RbLi₆B₂O₆F in Pnma; HSE06; computed electronic band gap 6.22 eV
Ag₅PTe₂S₄ in Amm2; r2SCAN; imaginary part of the interband dielectric function at 3 eV 6.6; imaginary part of the interband dielectric function at 5 eV 7.3
SnRb₃Cl₆ in P2₁/c; r2SCAN+rVV10; occupied Cl 3p band centre relative to the VBM -3.21 eV
Mo₂NbTa₆ in C2/m; r2SCAN; plasma energy 5.42 eV; √⟨v_F²⟩ 4.51 ×10⁵ m/s; product of resistivity and mean free path 8.09 ×10⁻¹⁶ Ω m²; minimum plasma frequency 4.24 eV; plasma frequency along the direction where it is highest 6.97 eV; ρλ product along the best axis 4.91 ×10⁻¹⁶ Ω m²